DFT results

Formula & Space group & Case & Method & Calculated band gap [eV] \\
\hline
KNaCdSnS4 & I-4, tetragonal & - & DFT (PBEsol) & 1.9 \\
Sn5SiN8 & R-3m, rhombohedral & - & PBE0 & 2.3 \\
Ti8NiZn3 & P4/mmm, tetragonal & - & hybrid DFT (HSE06) & 0.0 \\
Cs2InF5 & P4/mmm & +0.75% biaxial strain in the (001) plane & hybrid DFT (HSE06) & 7.0 \\